## the (110) surface of rock salt (Fm-3m) AlN, with water at a chemical potential of -1.0 eV from a free molecule's energy at 0 K, lowest termination found
r2SCAN+rVV10 results
remark: this method missed its lab check
surface energy γ: -0.99 J/m2

## monolayer SnGeTe₂ in the SnS structure, Ge and Te on top, Sn and Te at the bottom, displacement oriented along the diagonal, cell and atoms relaxed
DFT (LDA) results
remark: not checked against measurements
energy relative to the polar phase: 4.43 meV per 4-atom cell

## CH₃CHOH adsorbed on Mo(110) with a precoverage of 2.9 (CH₃)₃CN nm⁻², supercell area of 1.75 nm²
rev-vdW-DF2 results
remark: this method missed its lab check on clean surfaces; the clean surface's cell may differ in width
change in adsorbate binding energy from the clean surface (positive = weakened, negative = strengthened): 0.37 eV

## amorphous gallium zinc oxide with an atomic Ga:Zn ratio of 1:2, O atom (bonded to 1 Ga and 3 Zn; 4.00 Å from the defect) at interstitial H (charge +1; as a hydroxyl; nearest metals Zn at 2.3 Å, Zn at 2.4 Å, Ga at 2.5 Å, Zn at 2.5 Å and Zn at 2.5 Å)
DFT (r2SCAN) results
remark: not checked against measurements; a learned potential made the glass; without the cell's charged background, about 0.2 eV higher per unit of positive charge; with the core hole its sign may differ
initial-state O 1s binding energy relative to the average for oxygen in the defect-free film: 0.92 eV
ΔEB(O 1s, initial state) with respect to the same site in the defect-free cell: 0.23 eV

## AlLuSi (No. 63)
DFT (r2SCAN) results
remark: not checked against measurements
ballistic-limit conductance per cross-sectional area, current crossing the (001) plane: 0.372 ×10¹⁵ S/m²
ballistic-limit conductance per cross-sectional area, current crossing the (100) plane: 0.528 ×10¹⁵ S/m²
ballistic-limit conductance per cross-sectional area, current crossing the (010) plane: 0.288 ×10¹⁵ S/m²
ballistic-limit conductance per cross-sectional area, current crossing the (110) plane: 0.501 ×10¹⁵ S/m²
ballistic-limit conductance per cross-sectional area, current crossing the (101) plane: 0.472 ×10¹⁵ S/m²
ballistic-limit conductance per cross-sectional area, current crossing the (011) plane: 0.365 ×10¹⁵ S/m²

## hydroxylated (0001) surface of α-Al₂O₃ with a bridging OH coverage of 15.3 per nm², ordered monolayer of the aminosilane C10H12F5NSi (O-H* + R-SiMe2(NMe2) → O-SiMe2R* + HNMe2, R = pentafluorophenyl)
optB88-vdW on rev-vdW-DF2 geometries results
remark: this kind of calculation missed its lab check; at one density or more, includes a rearrangement of the surface
surface density that minimises the energy per adsorbed molecule (2.04, 2.56 and 3.41 compared): 2.04 molecules/nm²

## AlTiN₂ (No. 141), Br bound to the Ti vacancy, Br next to 6 N and 3 Ti and 1 Al, one Al atom moved from its own site to a site of Ti, including the vacancy's formation, Br taken from HBr with release of H2, removed Ti referred to the pure element
DFT (r2SCAN) results
remark: not checked against measurements
heat of solution without zero-point correction: 10.56 eV
E_sol (with ZPE): 10.58 eV

## CH₃ adsorbate on Al/Sc-terminated Al₃Sc(111) with a preadsorbed Me-amd density of 2.5 nm⁻², 2.03 nm² cell, Me-amd: N,N'-dimethylacetamidinate
rev-vdW-DF2 results
remark: this method missed its lab check on clean surfaces; the clean surface's cell may differ in width
change in adsorbate binding energy from the clean surface (positive = weakened, negative = strengthened): 0.18 eV